Computed values

Crystal & Symmetry & Theory & Result \\
\hline
tetragonal NdCuSb$_{2}$ & P4/nmm, no. 129 & r2SCAN & shear modulus of elasticity 32.0 GPa; elastic modulus (E) 83.8 GPa; Poisson's ratio 0.31; density ρ 7.78 g/cm3; bulk modulus B 72.6 GPa; universal anisotropy index A^U 0.64 \\
hexagonal Ir$_{6}$Ga$_{3}$Sn$_{2}$B$_{2}$ & P$\bar{6}$2m, no. 189 & r2SCAN & resistivity–mean free path product along the worst axis 32.5 ×10⁻¹⁶ Ω m² \\
MgCu4Zn3 & P4/mmm & r2SCAN & spectral position of the reflectivity minimum 450 nm; dip reflectance 45 % \\
tetragonal Pt$_{2}$AuIn & I4/mmm, no. 139 & r2SCAN & 11 component of the elastic stiffness tensor in Voigt notation 229 GPa; 12 component of the elastic stiffness tensor in Voigt notation 160 GPa; 13 component of the elastic stiffness tensor in Voigt notation 171 GPa; 33 component of the elastic stiffness tensor in Voigt notation 237 GPa; 44 component of the elastic stiffness tensor in Voigt notation 57.5 GPa; 66 component of the elastic stiffness tensor in Voigt notation 64.9 GPa \\